{"compound": "isolated slab with 8 metal-atom layers built from bulk ferroelectric Pca21 ZrO2 in the (011) orientation", "system": "polar c direction, ε_∥ = +3% (biaxial), each 40 Å² cell carrying 1 extra OH⁻ on its positive surface and 1 extra H⁺ on its negative surface", "method": "one-shot HSE06 on r2SCAN+rVV10 orbitals and geometries", "remark": "not checked against measurements; includes the effect of the field from its faces' net charge; rough, as the bare film leaves this phase", "ΔE per surface charge pair added by H2O uptake, vs. the bare slab (negative if favorable) [eV]": -0.497}
{"compound": "isolated slab with 6 metal-atom layers built from bulk ferroelectric Pca21 HfO2 in the (001) orientation", "system": "P along c, adsorption of 1 OH⁻ on the P+ surface and 1 H⁺ on the P− surface per 26 Å²", "method": "PBEsol on r2SCAN+rVV10 geometries", "remark": "not checked against measurements; rough, as the bare film leaves this phase", "ΔE per surface charge pair added by H2O uptake, vs. the bare slab (negative if favorable) [eV]": -0.763}
{"compound": "t-Hf0.5Zr0.5O2 (112) slab in vacuum (P42/nmc, 8 cation layers)", "system": "2 O replaced (2 F for each) per 37 Å² surface cell per side, layer-by-layer Hf/Zr ordering, indices of the 3.6 × 3.6 × 5.2 Å bulk cell", "method": "r2SCAN on r2SCAN+rVV10 geometries", "remark": "not checked against measurements; rough, as the bare film leaves this phase", "reaction energy ΔE_r of the pristine film with HF, releasing H2O, per O replaced by 2 F (negative if favourable) [eV]": -2.532}